{"formula": "NaDySe2", "sg": "R-3m", "case": "(11-20) surface, 4.1 Å thick film", "xc": "HSE06", "remark": "doubtful: this k-mesh is coarse for a metal", "ionization potential (IP) [eV]": 5.98}
{"formula": "CsVS2", "sg": "C2/c", "xc": "PET-OMat-S (machine-learned potential)", "isotropic shear modulus μ (Hill approximation) [GPa]": 6.07, "E_Hill [GPa]": 16.10, "VRH Poisson's ratio": 0.327, "longitudinal sound velocity v_l (polycrystalline) [km/s]": 2.694, "transverse elastic wave velocity in the polycrystal [km/s]": 1.367, "elastic-constant Debye temperature T_D [K]": 144.1}
{"formula": "Hg3Zn2SeTe4", "sg": "Imm2", "case": "neutral mercury vacancy defect (Vac_Hg) (site 2 of 3), 30-atom simulation cell, with respect to the elemental phases", "xc": "PBEsol+D3(BJ)", "remark": "doubtful: it includes the strain energy of another functional's geometry", "ΔE_f [eV]": 2.40}
{"formula": "Y3TaO7", "sg": "Cmcm", "case": "substitutional hafnium impurity at the tantalum site (Hf_Ta), 1 in every 4 substituted", "xc": "RS-DDH", "remark": "doubtful: the k-mesh, or the interpolation on it, may be too coarse", "calculated largest energy gap near the Fermi level [eV]": 4.966}
{"formula": "MgYAl4", "sg": "P-3m1", "case": "(10-10) surface, 14.3 Å film", "xc": "PET-OMat-S (machine-learned potential)", "E_surf [J/m^2]": 0.98}
{"formula": "SrCaAg", "sg": "C2/m", "case": "(110) surface, 16.1 Å thick film", "xc": "PBEsol", "E_surf [J/m^2]": 0.64}
{"formula": "LaRh2B2N", "sg": "I4/mmm", "case": "neutral rhodium vacancy defect (Vac_Rh), 30-atom simulation cell, with respect to the elemental phases", "xc": "r²SCAN", "ΔE_f [eV]": 2.93}
{"formula": "Ba4SbAsH2", "sg": "Imma", "xc": "r²SCAN", "hole conductivity effective mass (directional harmonic mean) [m_e]": 0.413, "Ba2SbH–Ba2AsH mixing energy (P4/nmm endmembers as reference) [meV atom⁻¹]": 9.161}
{"formula": "PBr5", "sg": "Pbcm", "case": "neutral O interstitial, 48-atom cell, Br-rich", "xc": "HSE06", "remark": "doubtful: it includes the strain energy of another functional's geometry", "ΔE_f [eV]": 1.41}
{"formula": "Co2ZrSi2", "sg": "I4/mmm", "case": "substitutional germanium impurity at the cobalt site (Ge_Co), 1 in every 10 substituted", "xc": "r²SCAN", "ΔE_sub [eV]": 2.41}
{"formula": "In8Se", "sg": "I4/mmm", "xc": "vdW-DF3-opt2", "average DOS within approximately ±0.2 eV of the Fermi level [states/eV per atom]": 0.463}
{"formula": "CdIn2SnAs4", "sg": "I-42m", "xc": "HSE06", "calculated energy band gap [eV]": 0.30}
{"formula": "NbAs2", "sg": "C2/m", "case": "substitutional vanadium impurity at the niobium site, 1 in every 16 substituted", "xc": "PBEsol", "ΔE_sub [eV]": 0.56}
{"formula": "AuCu3", "sg": "Pmmm", "case": "Pd substituting for Au, 1 in 8", "xc": "r²SCAN", "ΔE_sub [eV]": -0.37}
{"formula": "Mg3La3Pt2Pd", "sg": "P-62m", "case": "(10-10) surface, 13.2 Å thick film", "xc": "r²SCAN", "electron work function [eV]": 2.66}
{"formula": "LaBiAl2O6", "sg": "R32", "case": "Sn substituting for Bi, 1 in 4", "xc": "PET-OMat-S (machine-learned potential)", "ΔE_sub [eV]": 0.55}